optB88-vdW//r²SCAN+rVV10 run on pristine W(110), reaction HfCp(NMe2)3 → Hf(C5H5)(NMe2)2* + NMe2* (HfCp(NMe2)3 = (cyclopentadienyl)tris(dimethylamido)hafnium) at a full inhibitor layer of aniline (bound by aniline → C6H6N* + ½ H2; 2.7 per nm²), 1.48 nm² of surface per supercell (remark: not checked against measurements; a structure isn't fully relaxed; from a constrained structure, not a true saddle) finished: transition-state energy (relative to the separated reactants) = 2.63 eV, activation barrier (from the adsorbed state) = 3.75 eV, shift of the transition-state energy by the inhibitor (inhibited less uninhibited surface, each at its best site) = 4.86 eV
transition-state theory on rev-vdW-DF2//r²SCAN+rVV10 run on amorphous SiO2 surface with an OH density of 4.1 nm⁻², MoO2Cl2 adsorbed on a full inhibitor layer of phenylphosphonic acid (bound by PhPO3H2 + OH* → PC6H6O3* + H2O; 3.4 per nm²), 1.45 nm² of surface per supercell (remark: not checked against measurements; one patch of a glass that a learned potential made; the slab has a lower form; with estimated vibrations) finished: Arrhenius activation energy of molecular desorption (400 °C) = 0.81 eV, log10 of the rate constant of molecular desorption in s⁻¹ (250 °C) = 10.1, log10 of the rate constant of molecular desorption in s⁻¹ (400 °C) = 11.8, log10 of the rate constant of molecular desorption in s⁻¹ (550 °C) = 12.9
transition-state theory on rev-vdW-DF2//r²SCAN+rVV10 run on pristine Ru(0001), reaction [C4H9S]* + HfCpCl3 → Cl* + [C4H9S]Hf(C5H5)Cl2 (HfCpCl3 = trichloro(cyclopentadienyl)hafnium) at a full inhibitor layer of butanethiol (bound by BuSH → C4H9S* + ½ H2; 5.7 per nm²), less one molecule per cell,, supercell area 1.57 nm², p_gas = 10 Pa (remark: not checked against measurements; from a constrained structure, not a true saddle; with estimated vibrations) finished: log10 of the rate constant of the reaction from the adsorbed state in s⁻¹ (250 °C) = -3.8
optB88-vdW//r²SCAN+rVV10 run on amorphous HfO2 with 6.7 OH per nm², reaction O-[C2H6ClSi]* + Hf(NMe2)4 → O-Hf(NMe2)3* + [C2H6ClSi]NMe2 (Hf(NMe2)4 = tetrakis(dimethylamido)hafnium) at a full inhibitor layer of dichlorodimethylsilane (bound by SiMe2Cl2 + H* → SiC2H6Cl* + HCl; 3.3 per nm²), less one molecule per cell,, 1.19 nm² cell (remark: not checked against measurements; one patch of a glass that a learned potential made) finished: reaction energy (from the separated reactants to the adsorbed products) = -0.08 eV, reaction energy (from the separated reactants to the separated products) = -0.60 eV
optB88-vdW//r²SCAN+rVV10 run on bare C54-phase TiSi2(001), reaction C2H5O* + H2 → EtOH + H* at a full inhibitor layer of ethanol (bound by EtOH → C2H5O* + H*; 5.1 per nm²), 1.57 nm² of surface per supercell (remark: r2SCAN+rVV10 missed its lab check on layers' densities and losses; other bonds change too; the reference surface relaxed to a lower form; the slab has a lower form; the surface rearranged as it relaxed) finished: reaction energy (from the separated reactants to the adsorbed products) = 0.50 eV, reaction energy (from the separated reactants to the separated products) = 1.69 eV, desorption energy of the gaseous product = 1.19 eV
rev-vdW-DF2//r²SCAN+rVV10 run on bare cubic TaN(100), distorted, reaction Mo(cht)(CO)3 → MoC10H8O3* (in which its C bonds to the surface's N; Mo(cht)(CO)3 = tricarbonyl(cycloheptatriene)molybdenum), 1.54 nm² cell (remark: not checked against measurements; a structure isn't fully relaxed; its electronic state is in doubt; the ideal slab's distortion is peculiar to this cell) finished: reaction energy (from the separated reactants to the adsorbed products, with the surface annealed) = -2.97 eV
optB88-vdW//r²SCAN+rVV10 run on pristine Mo(110), reaction MoO2Cl2 → MoO2Cl2* (between the inhibitors) at a full inhibitor layer of CF3C2H4SH (bound by CF3C2H4SH → C3H4SF3* + ½ H2; 5.9 per nm²), 1.54 nm² of surface per supercell (remark: not checked against measurements; other bonds change too; the inhibitors move aside, over an unknown barrier) finished: reaction energy (from the separated reactants to the adsorbed products) = -1.88 eV
rev-vdW-DF2//r²SCAN+rVV10 run on pristine Cu(111), tetrakis(dimethylamido)hafnium adsorbed on a full inhibitor layer of 1,3-diisopropylimidazol-2-ylidene (bound by IiPr → IiPr*; 1.3 per nm²), less one molecule per cell,, 1.48 nm² of surface per supercell (remark: not checked against measurements) finished: molecular adsorption energy (negative if bound) = -1.04 eV
rev-vdW-DF2//r²SCAN+rVV10 run on bare TiN(100), dicarbonyl(cyclopentadienyl)(ethyl)ruthenium adsorbed on a full inhibitor layer of butanethiol (bound by BuSH → C4H9S* + ½ H2; 5.6 per nm²), 1.78 nm² cell (remark: not checked against measurements; its electronic state is in doubt; the reference layer relaxed to a lower form) finished: molecular adsorption energy (negative if bound) = -0.32 eV
transition-state theory on r²SCAN+rVV10 run on amorphous Ta2O5 with 4.7 OH per nm², carrying the product of O-H* + MoOCl4 → O-MoOCl3* + HCl, reaction MoOCl3* + H2 → MoHCl3(OH)*, 1.27 nm² cell, gas at 10 Pa (remark: not checked against measurements; one patch of a glass that a learned potential made; the precursor's own reaction is doubtful; the product can fall back, so it assumes a further step that takes 1 s; the slab has a lower form; with estimated vibrations) finished: log10 of the net rate per site in s⁻¹, ignoring competing reactions (150 °C) = -19.7, log10 of the net rate per site in s⁻¹, ignoring competing reactions (250 °C) = -17.5, log10 of the net rate per site in s⁻¹, ignoring competing reactions (350 °C) = -16.6, log10 of the net rate per site in s⁻¹, ignoring competing reactions (450 °C) = -15.9
ωB97M-V//r²SCAN+rVV10 run on amorphous Al2O3 with 7.2 OH per nm², MoO2Cl2 adsorbed on a full inhibitor layer of (dimethylamino)dimethyl(3,3,3-trifluoropropyl)silane (bound by SiMe2(C2H4CF3)(NMe2) + H* → SiC5H10F3* + C2H7N; 1.8 per nm²), less one molecule per cell,, 1.11 nm² cell (remark: not checked against measurements; one patch of a glass that a learned potential made; the slab has a lower form) finished: molecular adsorption energy (negative if bound) = -1.45 eV
HSE06-D3(BJ)//r²SCAN+rVV10 run on amorphous MoO3 with 4.1 OH/nm² (model of the native oxide on Mo), reaction O-H* + Ru(tmm)(CO)3 → O-Ru(CO)3(tmm·H)* (Ru(tmm)(CO)3 = tricarbonyl(trimethylenemethane)ruthenium) at a full inhibitor layer of butylphosphonic acid (bound by BuPO3H2 + OH* → PC4H10O3* + H2O; 3.4 per nm²), less one molecule per cell,, 1.46 nm² of surface per supercell (remark: not checked against measurements; one patch of a glass that a learned potential made; the reference layer relaxed to a lower form) finished: reaction energy (from the separated reactants to the adsorbed products) = 1.02 eV
optB88-vdW//r²SCAN+rVV10 run on Cu2O(100) with 5.6 bridging OH per nm² (a model of copper's native oxide), carrying the product of O-H* + CoCp2 → O-Co(C5H5)* + CpH, reaction Co(C5H5)* + H2 → CoH* + CpH, 1.43 nm² of surface per supercell (remark: not checked against measurements; the precursor's own reaction is doubtful) finished: reaction energy (from the separated reactants to the adsorbed products) = -0.20 eV
transition-state theory on HSE06-D3(BJ)//r²SCAN+rVV10 run on Si0.5Ge0.5(100)-(2×1), with one H on each dimer atom, reaction Ge-H* + SiH3Cl → Ge-Cl* + SiH4, 1.22 nm² cell, gas at 10 Pa (remark: r2SCAN+rVV10 missed its lab check on sticking probabilities; one random arrangement of the alloy) finished: log10 of the net rate per site in s⁻¹, ignoring competing reactions (150 °C) = -13.7, log10 of the net rate per site in s⁻¹, ignoring competing reactions (250 °C) = -10.9, log10 of the net rate per site in s⁻¹, ignoring competing reactions (350 °C) = -8.9, log10 of the net rate per site in s⁻¹, ignoring competing reactions (450 °C) = -7.4
transition-state theory on optB88-vdW//r²SCAN+rVV10 run on pristine Ir(111), bis(cyclopentadienyl)ruthenium adsorbed, 1.02 nm² of surface per supercell (remark: not checked against measurements; crowded by its periodic images; the adsorbed molecule has a nearly broken bond) finished: Arrhenius activation energy of molecular desorption (250 °C) = 1.97 eV, log10 of the rate constant of molecular desorption in s⁻¹ (150 °C) = -5.2, log10 of the rate constant of molecular desorption in s⁻¹ (250 °C) = -0.7, log10 of the rate constant of molecular desorption in s⁻¹ (350 °C) = 2.3, log10 of the rate constant of molecular desorption in s⁻¹ (450 °C) = 4.5
transition-state theory on rev-vdW-DF2//r²SCAN+rVV10 run on hydroxylated (0001) surface of wurtzite ZnO with 5.6 bridging OH groups per nm², HfCl4 adsorbed on a full inhibitor layer of (dimethylamino)trimethylsilane (bound by SiMe3(NMe2) + H* → SiC3H9* + C2H7N; 2.8 per nm²), less one molecule per cell,, supercell area 1.44 nm², p_gas = 10 Pa (remark: not checked against measurements; the polar slab has an unscreened field; with estimated vibrations) finished: log10 of the equilibrium fractional coverage by the intact molecule, ignoring reactions (250 °C) = 0.0
rev-vdW-DF2//r²SCAN+rVV10 run on pristine Co(0001), reaction Hf(MeCp)2Me2 → Hf(MeCp)Me2* + MeCp* (Hf(MeCp)2Me2 = dimethylbis(methylcyclopentadienyl)hafnium), 1.47 nm² of surface per supercell (remark: r2SCAN+rVV10 missed its lab check on barriers; from a constrained structure, not a true saddle) finished: activation barrier (from the adsorbed state) = 1.17 eV, transition-state energy (relative to the separated reactants) = -0.01 eV
transition-state theory on r²SCAN+rVV10 run on GaN(0001) with three OH and one H2O per four surface Ga atoms, MoO2Cl2 adsorbed, supercell area 1.05 nm², p_gas = 10 Pa (remark: not checked against measurements; includes a rearrangement of the surface; the polar slab has an unscreened field; the slab has a lower form) finished: log10 of the equilibrium fractional coverage by the intact molecule, ignoring reactions (250 °C) = -0.4